DFT results

Al2NiCo (P4/mmm, no. 123)
functional: r2SCAN, from the Fermi surface
directionally averaged Drude plasma energy: 6.12 eV

Hg4Te3S(110) slab (P-4m2, no. 115)
functional: r2SCAN
surface energy per unit area: 0.10 J/m²

Cd5Rb2As4(111) slab (Cmcm, no. 63), slab: large
functional: RPBE
remark: relaxed again to a volume 9% larger than its try's
DFT (RPBE) adsorption energy for O*: 0.91 eV

Hg2PdK3 (Pnma, no. 62)
functional: r2SCAN
calculated bandgap energy: 0.00 eV